Formula & Space group & Case & Method & Remark & E_surf [J m⁻²] \\
\hline
YPd15Sn4 (115) surface & P4/mmm & - & r²SCAN & - & 1.31 \\
Co2Ge (013) surface & Pnma & - & r²SCAN & - & 1.40 \\
BiCu3S4 (230) surface & Pmn21 & - & r²SCAN & - & 0.28 \\
SrCaP2 (11-22) surface & P-62m & - & r2SCAN+rVV10 & may be polar & 0.99 \\
pilsenite (Bi4Te3) & R-3m & (0001) slab & r2SCAN+rVV10 & - & 0.22 \\
ScAlO3 perovskite (021) surface & - & - & r²SCAN & - & 1.83 \\
K2CaBr4 (010) surface & Pbam & - & r²SCAN & - & 0.23 \\
Mg2Si5N8 & Cc & (310) surface & r²SCAN & - & 2.31 \\
ZrTaP (210) surface & Pnma & - & r2SCAN+rVV10 & - & 2.32 \\
β-AgVO3 (60-1) surface & Cm & - & r²SCAN & - & 0.47 \\
Ti2SnO6 & P-31m & (21-31) surface & r²SCAN & - & 1.13 \\
GaAlAsP (11-26) surface & R3m & - & r²SCAN & - & 1.07 \\